DFT results

| Compound | Method | Remark | Result |
|---|---|---|---|
| one B atom on free-standing monolayer 1H-MoS<sub>2</sub> with two S vacancies, one in each face and as close as they can be | transition-state theory on HSE06-D3(BJ) on r²SCAN+rVV10 geometries | not checked against measurements; bonds of the sheet break open; only between two bound sites, not for getting free; leaving the opening costs more; rough, by a factor of ten or more; no tunnelling | log_10[k(25 °C)/s⁻¹] for crossing the sheet-penetration barrier from the site where it lands 2.2; log_10[k(400 °C)/s⁻¹] for crossing the sheet-penetration barrier from the site where it lands 8.2 |
| single carbon atom on a suspended single-layer 1H-MoS<sub>2</sub> membrane with one sulfur atom missing from its upper side | transition-state theory on HSE06-D3(BJ) on r²SCAN+rVV10 geometries | not checked against measurements; bonds of the sheet break open; new bonds form within the sheet; a lower site may be missing; only between two bound sites, not for getting free; rough, by a factor of ten or more; no tunnelling | log10 of the rate of crossing the barrier through the sheet in s⁻¹, from where it lands from above, 25 °C -58.0; log10 of the rate of crossing the barrier through the sheet in s⁻¹, from where it lands from above, 400 °C -18.4 |